Computed values

| crystal | space group | system | theory | result | observed |
|---|---|---|---|---|---|
| BaSbO2I | P4/nmm | - | r2SCAN+rVV10 | magnetic moment 0.0 μB/atom | - |
| CaF2-type platinum dialuminide | - | - | DFT (r2SCAN) | density 8.04 g/cm³; energy above competing phases -30 meV/atom; cohesive energy 5.25 eV/atom; states at Fermi level 0.38 per eV per atom | density = 7.963 g/cm³ (X-ray) |
| zeolitic BPO₄ (framework code ATS, P = 3 bar, T = 412 K) | - | 100% Cl₂ | PBE-D4 | heat of adsorption 40.4 kJ/mol; barrier through the crystal 1.03 RT; log10 of the Henry constant in mmol/(g bar) 1.30 | - |
| BiTl | Pm-3m, cubic | - | hybrid DFT (HSE06) | volume 30 Å³/atom | - |